FeRu₆P₄ (space group P-6m2) by r2SCAN -> average Bader volume of Fe 12.0 Å3, average Bader volume of Ru 14.1 Å3, average Bader volume of P 12.7 Å3
CaSb₂P (space group P4mm) by r2SCAN+rVV10 -> Im ε_inter at ħω = 3 eV 11, Im ε_inter at ħω = 5 eV 9.6
K2SnAs2 (space group Ibam) by r2SCAN+rVV10 -> dNN(Sn–As) 2.63 angstrom, dNN(K–As) 3.34 angstrom
CrMnPd₄Ga₂ (space group P4/mmm) by r2SCAN -> volume per atom 15 A^3/atom